DFT results

[PBEsol] GeZr2, slab model of the (101) surface, about 10 Å thick, with silicon in place of the outermost germanium: theoretical bandgap = 0.00 eV
[optPBE-vdW] ScRhCoSi2 [I-4m2], (100) surface, 5.8 Å film: workfunction = 4.61 eV
[r²SCAN+rVV10] Co5Ge [Cmmm], neutral O interstitial, 36-atom cell, Co-rich (remark: doubtful: it includes the strain energy of another functional's geometry): defect formation enthalpy ΔHf = 0.48 eV
[r2SCAN] CoRh4 [I4/mmm, No. 139]: DOS within ~0.4 eV of EF = 1.175 states/eV per atom, spin polarisation in the vicinity of the Fermi level = -7.90 %, largest local spin magnetic moment μ_spin = 2.104 μ_B